DFT results

Compound; Symmetry; Case; Functional; Result
matlockite-type SrClF; P4/nmm; (001) surface, atoms: as cut; r²SCAN+rVV10; "E_vac − E_VBM (semilocal DFT) 7.88 eV; semilocal EA 1.46 eV"
Ca1 Sb2 Te4; R-3m, no. 166; -; HSE06; net spin moment 0.00 Bohr magnetons per atom